Simulation summary

When the gas-phase EI fragmentation pathway RuF4 + e⁻ → RuF3 + F⁺ + 2e⁻ is calculated with B2GP-PLYP-D3(BJ)//ωB97X-D3(BJ) (remark: not checked against measurements), the thermochemical threshold energy at 0 K is 20.81 eV.
When the dissociative attachment process e + AsFCl2 → F⁻ + AsCl2 in the gas phase is calculated with B2GP-PLYP-D3(BJ)//ωB97X-D3(BJ) (remark: not checked against measurements), the thermochemical threshold energy at 0 K is 1.12 eV.
When the gas-phase dissociative ionization e⁻ + Al(O)Me → AlO + CH3⁺ + 2 e⁻ is calculated with PBE0-D3(BJ)//ωB97X-D3(BJ) (remark: not checked against measurements), the thermochemical threshold energy at 0 K is 12.99 eV.
We ran ωB97M-V//ωB97X-D3(BJ) on the gas-phase dissociative ionization e⁻ + IrCp(CO)(SMe2) → IrCp(SMe2) + CO⁺ + 2 e⁻ (remark: not checked against measurements; a ground state's spin is unsure) and found that its thermochemical threshold energy at 0 K is 17.07 eV.
We ran PBE0-D3(BJ)//ωB97X-D3(BJ) on the gas-phase dissociative ionization e⁻ + IrCp(PF3) → IrCp + PF3⁺ + 2 e⁻ (remark: not checked against measurements; a ground state's spin is unsure) and found that its thermochemical threshold energy at 0 K is 14.13 eV.
We ran B2GP-PLYP-D3(BJ)//ωB97X-D3(BJ) on the dissociative attachment process e + SiF(OSiH3) → F⁻ + Si(OSiH3) in the gas phase (remark: not checked against measurements) and found that its thermochemical threshold energy at 0 K is 3.14 eV.
When the gas-phase dissociative electron attachment e⁻ + AlPhCl → AlPh + Cl⁻ is calculated with ωB97M-V//ωB97X-D3(BJ) (remark: not checked against measurements), the thermochemical threshold energy at 0 K is -0.10 eV.
When the gas-phase dissociative ionization e⁻ + V(NMe2)4 → V(NMe2)3⁺ + NMe2 + 2 e⁻ is calculated with PBE0-D3(BJ)//ωB97X-D3(BJ) (remark: not checked against measurements), the thermochemical threshold energy at 0 K is 8.77 eV.
We ran PBE0-D3(BJ)//ωB97X-D3(BJ) on the gas-phase dissociative ionization e⁻ + In(NHMe)3 → In(NHMe)2⁺ + NHMe + 2 e⁻ (remark: not checked against measurements) and found that its thermochemical threshold energy at 0 K is 8.94 eV.
We ran B2GP-PLYP-D3(BJ)//ωB97X-D3(BJ) on the gas-phase dissociative ionization e⁻ + SiMe3(SMe) → SiMe3⁺ + SMe + 2 e⁻ (remark: not checked against measurements) and found that its thermochemical threshold energy at 0 K is 9.97 eV.
We ran PBE0-D3(BJ)//ωB97X-D3(BJ) on the gas-phase ion-pair formation e⁻ + Hthd → (CH3)2CC(OH)CHC(O)C(CH3)3⁺ (rearranged) + CH3⁻ + e⁻ (parent molecule: 2,2,6,6-tetramethyl-3,5-heptanedione (enol)) (remark: not checked against measurements) and found that its thermochemical threshold energy at 0 K is 8.79 eV.
When the gas-phase dissociative electron attachment e⁻ + MoCl3(NCMe) → MoCl2(NCMe)⁻ + Cl (NCMe: acetonitrile) is calculated with PBE0-D3(BJ)//ωB97X-D3(BJ) (remark: not checked against measurements; a ground state's spin is unsure), the thermochemical threshold energy at 0 K is 1.28 eV.
We ran r²SCAN-D4//ωB97X-D3(BJ) on the gas-phase dissociative ionization e⁻ + SiCl2(SMe2) → SiCl(SMe2) + Cl⁺ + 2 e⁻ (remark: not checked against measurements) and found that its thermochemical threshold energy at 0 K is 17.22 eV.
When the gas-phase ion-pair formation e⁻ + W(iPr)Cl5 → W(iPr)Cl4⁺ + Cl⁻ + e⁻ is calculated with PBE0-D3(BJ)//ωB97X-D3(BJ) (remark: not checked against measurements; a ground state's spin is unsure), the thermochemical threshold energy at 0 K is 6.33 eV.
We ran PBE0-D3(BJ)//ωB97X-D3(BJ) on the polar dissociation of an isolated Ir(CO)(PH3) molecule to Ir(CO)⁻ and PH3⁺ by electron impact (remark: not checked against measurements; includes a large, rough spin-orbit shift) and found that its thermochemical threshold energy at 0 K is 10.40 eV.
We ran r²SCAN-D4//ωB97X-D3(BJ) on the gas-phase electron-impact dissociative ionization e + VO(OH)2 → V(OH)2⁺ + O + 2e (remark: not checked against measurements) and found that its thermochemical threshold energy at 0 K is 14.16 eV.
We ran PBE0-D3(BJ)//ωB97X-D3(BJ) on dissociative electron capture by gaseous WClBr4 to give WBr4⁻ and atomic chlorine (remark: not checked against measurements) and found that its thermochemical threshold energy at 0 K is 0.44 eV.
When Cl⁻ formation from gaseous MoH2Cl2 by electron-induced ion-pair dissociation, leaving a rearranged MoH2Cl⁺ fragment is calculated with ωB97M-V//ωB97X-D3(BJ) (remark: not checked against measurements), the thermochemical threshold energy at 0 K is 8.40 eV.
We ran PBE0-D3(BJ)//ωB97X-D3(BJ) on the gas-phase ion-pair formation e⁻ + InF3(py) → InF3⁻ + pyridine⁺ + e⁻ (py: pyridine) (remark: not checked against measurements) and found that its thermochemical threshold energy at 0 K is 8.02 eV.
When the gas-phase dissociative ionization e⁻ + SeCl(NEtMe) → Se(NEtMe) + Cl⁺ + 2 e⁻ is calculated with B2GP-PLYP-D3(BJ)//ωB97X-D3(BJ) (remark: not checked against measurements), the thermochemical threshold energy at 0 K is 15.36 eV.
We ran PBE0-D3(BJ)//ωB97X-D3(BJ) on the gas-phase dissociative ionization e⁻ + Ir(CO)(PMe3) → Ir(PMe3) + CO⁺ + 2 e⁻ (remark: not checked against measurements) and found that its thermochemical threshold energy at 0 K is 16.49 eV.
We ran B2GP-PLYP-D3(BJ)//ωB97X-D3(BJ) on the gas-phase dissociative ionization e⁻ + nHexNH2 → CH3CH2CH2CH2CH2CHNH2 + H⁺ + 2 e⁻ (parent molecule: hexylamine) (remark: this method's mean absolute error is over its lab check's limit) and found that its thermochemical threshold energy at 0 K is 17.37 eV.
When the gas-phase electron-impact dissociative ionization e + N2O → NO⁺ + N + 2e (parent molecule: nitrous oxide) is calculated with ωB97M-V//ωB97X-D3(BJ), the thermochemical threshold energy at 0 K is 14.22 eV.
When the gas-phase dissociative ionization e⁻ + Ge(OMe)4 → Ge(OMe)3 + OCH3⁺ (rearranged) + 2 e⁻ is calculated with ωB97M-V//ωB97X-D3(BJ) (remark: not checked against measurements), the thermochemical threshold energy at 0 K is 10.98 eV.
We ran PBE0-D3(BJ)//ωB97X-D3(BJ) on the dissociative attachment process e + SiOClBr → Cl⁻ + SiOBr in the gas phase (remark: not checked against measurements) and found that its thermochemical threshold energy at 0 K is 0.67 eV.
When the gas-phase dissociative electron attachment e⁻ + ScCp3 → ScCp2⁻ + Cp is calculated with B2GP-PLYP-D3(BJ)//ωB97X-D3(BJ) (remark: not checked against measurements; a ground state's spin is unsure), the thermochemical threshold energy at 0 K is 3.35 eV.
We ran ωB97M-V//ωB97X-D3(BJ) on the dissociative attachment process e + CHF2CN → H⁻ + CF2CN in the gas phase (parent molecule: difluoroacetonitrile) (remark: not checked against measurements) and found that its thermochemical threshold energy at 0 K is 3.30 eV.
When the gas-phase dissociative ionization e⁻ + TaF4(OSiMe3) → TaF4 + OSiMe3⁺ (rearranged) + 2 e⁻ is calculated with B2GP-PLYP-D3(BJ)//ωB97X-D3(BJ) (remark: not checked against measurements), the thermochemical threshold energy at 0 K is 11.58 eV.
We ran PBE0-D3(BJ)//ωB97X-D3(BJ) on the electron-induced dipolar dissociation of gaseous ZrF4(C2H4) into F⁻ and ZrF3(C2H4)⁺ (remark: not checked against measurements) and found that its thermochemical threshold energy at 0 K is 9.71 eV.
We ran PBE0-D3(BJ)//ωB97X-D3(BJ) on the gas-phase dissociative electron attachment e⁻ + WO2(OEt)2 → WO2(OEt)⁻ + OEt (remark: not checked against measurements; a structure keeps a stray imaginary mode) and found that its thermochemical threshold energy at 0 K is 2.57 eV.
We ran B2GP-PLYP-D3(BJ)//ωB97X-D3(BJ) on the gas-phase EI fragmentation pathway PHF2 + e⁻ → PF2 + H⁺ + 2e⁻ (remark: not checked against measurements) and found that its thermochemical threshold energy at 0 K is 16.63 eV.
When the gas-phase ion-pair formation e⁻ + SiH2Cl → SiH2⁺ + Cl⁻ + e⁻ is calculated with ωB97M-V//ωB97X-D3(BJ) (remark: not checked against measurements), the thermochemical threshold energy at 0 K is 9.06 eV.